According to PBEsol, rhombohedral Pr$_{2}$Ni$_{3}$Ga (space group R$\bar{3}$m) has a bulk modulus K of 108 GPa.